Q: What does HSEsol give for Fe₄Rh₅Zn [P4/mmm, No. 123]?
A: The computed bandgap energy is 0.00 eV.

Q: What does HSEsol give for Ba₂SrAg [Pnma, No. 62]?
A: The electronic DOS in a window of about ±0.4 eV centered on the Fermi energy is 1.012 states/eV per atom.

Task: estimate the PBEsol result for Ti₂Pt₃ [Cmcm, No. 63].
Answer: electronic DOS in a window of about ±0.2 eV centered on the Fermi energy 0.653 states/eV per atom

Q: What does r2SCAN give for the P_Te defect (site 1 of 2) in Y₆ZnTe₃S₂ [C2/m, No. 12] (1 of 9 replaced)?
A: The electronic DOS in a window of about ±0.4 eV centered on the Fermi energy is 0.381 states/eV per atom.